First-principles data

monoclinic TiMo<sub>2</sub>NbTe<sub>3</sub>Se<sub>5</sub> [Pm, monoclinic] | r2SCAN+rVV10 | average DOS within approximately ±0.4 eV of the Fermi level: 0.611 states/eV per atom | energy relative to the composition-weighted average of TiMo<sub>2</sub>NbSe<sub>8</sub> and TiMo<sub>2</sub>NbTe<sub>8</sub> in their Pmm2 forms: 15.57 meV per atom
tetragonal BaAg<sub>2</sub>Al<sub>2</sub> [P4/nmm, tetragonal], neutral vacancy on the Ag sublattice (4-fold site), supercell size: 30 atoms | vdW-DF-C09 | average DOS within approximately ±0.4 eV of the Fermi level: 0.569 states/eV per atom